Calculated properties

Pb2GeS4 in P2_1/m, monoclinic; r2SCAN; formation energy per atom -0.57 eV per atom